Calculated properties

Q: What does DFT (PBEsol) give for AlVC2 (P3m1)?
A: The energy of formation is 0.17 eV per atom.

Task: estimate the DFT (PBEsol) result for SnGeS2 (P4/mmm).
Answer: shear modulus (Hill average) 38.80 GPa, Young's modulus (Hill average) 97.13 GPa, elastic constant C11 112.8 GPa, elastic constant C12 67.47 GPa, elastic constant C13 13.83 GPa and elastic constant C33 170.8 GPa

Task: estimate the DFT (PBEsol) result for Al2TaTi (Amm2, No. 38) (+1% biaxial strain in the (010) plane).
Answer: lattice constant a 2.829 Å, lattice constant b 5.570 Å, lattice constant c 24.85 Å, density 7.195 g/cm³, mean distance to the nearest neighbour 2.783 Å and shortest distance from Al to its first shell of neighbours 2.774 Å

Task: estimate the SevenNet-0 (machine-learned potential) result for GeBiSbSe4 (I-4m2, No. 119).
Answer: energy of formation -0.22 eV per atom

Q: What does vdW-DF-cx give for a sheet of GeSb2S4 (remark: doubtful: the gap is so narrow that the bands may be crossed or inverted)?
A: The theoretical smallest direct gap is 0.409 eV.

Q: What does GFN1-xTB (tight binding) give for ordered WS1.2Se0.8 (Cm, No. 8)?
A: The bulk modulus is 60 GPa.

Task: estimate the LAK result for TaLaCa2O6 (Pmm2, No. 25) (on the lattice of Pb2LaTaO6).
Answer: theoretical band gap 2.49 eV

Q: What does DFT (PBE) give for MnSnBa2O6 (P4/mmm, No. 123) (remark: not the ground state)?
A: The net moment is 0.30 μB per atom.

Task: estimate the DFT (PBE) result for Pb2HfZrO6 (P4/mmm) (at 4 GPa).
Answer: volume 14.2 Å³ per atom

Task: estimate the WC result for ZnFe6Si (P2/m, No. 10).
Answer: net moment 1.64 μB per atom

Task: estimate the PBE+U result for Al2SrEuO5 (P4/mmm, No. 123).
Answer: volume 12.2 Å³ per atom

Q: What does HSE06 hybrid DFT give for KFeTe2 (C2/c) (-1.5% biaxial strain in the (010) plane)?
A: The theoretical smallest direct gap is 1.329 eV and the largest spin moment on one atom is 3.552 μB.

Q: What does DFT (PBEsol) give for ordered In0.5Al0.5Sb (Cm, No. 8) (-1.5% biaxial strain in the (010) plane)?
A: The longest distance from Al to its first shell of neighbours is 2.688 Å and the strain normal to the (010) plane is 1.159 %.

Q: What does revPBE give for B20 nickel monosilicide?
A: The density of states within about 0.2 eV of the Fermi level is 0.344 states/eV per atom.

Q: What does DFT (PBE) give for ZrSnBa2O6 (P4/mmm, No. 123) (remark: doubtful)?
A: The hole mass (harmonic mean over directions) is 1.260 m_e.

Task: estimate the PET-OMat-S (machine-learned potential) result for PdPtCo2 (Cmmm, No. 65) (-2% uniaxial strain along [001]).
Answer: uniaxial stress, positive in tension -6.073 GPa

Task: estimate the HSE06@PBE result for Sn2HfGeSi2N8 (Cm).
Answer: theoretical band gap 2.20 eV

Q: What does MACE-MPA-0 (machine-learned potential) give for Al6V3Hf3C10 (P-3m1, No. 164) (-1.5% biaxial strain in the (0001) plane)?
A: The volume is 10.9 Å³ per atom.

Task: estimate the DFT (PBEsol) result for ordered Zn0.5Cd0.5SiO3 (Cm, No. 8) (+1.5% biaxial strain in the (010) plane).
Answer: mean electron mass 0.29 electron masses

Q: What does DFT (PBEsol) give for magnesium metagermanate (C2/m, No. 12) (-2% biaxial strain in the (001) plane)?
A: The longest distance from Mg to its first shell of neighbours is 2.086 Å and the strain normal to the (001) plane is 0.918 %.

Q: What does DFT-LDA give for cubic lithium bismuthide (Fm-3m, No. 225)?
A: The volume is 17.7 Å³ per atom.

Q: What does DFT (PBE) give for HfSiO4 (Cmmm)?
A: The lattice constant a is 6.371 Å, the lattice constant b is 6.563 Å, the lattice constant c is 2.971 Å, the density is 7.232 g/cm³ and the mean distance to the nearest neighbour is 1.862 Å.
In the lab, HfSiO4 (hafnon, I41/amd) shows a density of 6.97 g/cm³ (calculated from X-ray cell, synthetic).

Task: estimate the DFT (PBE) result for WZrGe2 (P-6m2, No. 187) (remark: doubtful: the cell is unstable against strain in DFT).
Answer: elastic constant C11 144.8 GPa, elastic constant C12 167.8 GPa, elastic constant C13 108.7 GPa, elastic constant C33 169.2 GPa and elastic constant C44 83.08 GPa

Q: What does rVV10 give for tetradymite-type Bi2Se2Te?
A: The elastic constant C33 is 45.60 GPa and the elastic constant C44 is 26.54 GPa.